Simulation summary

With r²SCAN+D3(BJ), we obtain for tetragonal Cu₂HgI₄ (+2.4% biaxial strain in the (100) plane) a mean electron effective mass of 0.24 m_e.
Calculations on orthorhombic GeZr₂O₆ [C222, no. 21] with GGA-PBE yield a mean electron effective mass of 0.70 m_e.
With PBEsol+D3(BJ), we obtain for rhombohedral Be₃CdS₂Te₂ [R3m, no. 160] a mean electron effective mass of 0.28 m_e.
Calculations on orthorhombic Mg₃B₂O₆ [Pnnm, no. 58] with GGA-PBEsol yield a mean electron effective mass of 0.44 m_e.
With DFT-LDA, we obtain for monoclinic NaCO₂ [P2₁/c, no. 14] a mean electron effective mass of 2.87 m_e.
With SCAN, we obtain for trigonal HfGeSi₂O₈ [P3m1, no. 156] a mean electron effective mass of 0.67 m_e.
With GGA-PBE, we obtain for tetragonal GeZrSi₂O₈ [I-4m2, no. 119] a mean electron effective mass of 0.35 m_e.
Calculations on monoclinic H₂CdSiO₄ [Pm, no. 6] with GGA-PBEsol yield a mean electron effective mass of 0.33 m_e.
Calculations on rhombohedral AlBiFe₂O₆ [R3, no. 146] with GGA-PBEsol yield a mean electron effective mass of 1.64 m_e.
Calculations on hexagonal Zr₃Si₃N₈ [P-6, no. 174] (on the lattice of Ge3Si3N8) with GGA-PBEsol yield a mean electron effective mass of 0.46 m_e.
Calculations on monoclinic InScO₃ [C2/m, no. 12] (+3% biaxial strain in the (010) plane) with GGA-PBE yield a mean electron effective mass of 0.42 m_e.
Calculations on otavite (CdCO₃) (+1.5% biaxial strain in the (10-10) plane, other dimensions held) with GGA-PBEsol yield a mean electron effective mass of 0.57 m_e.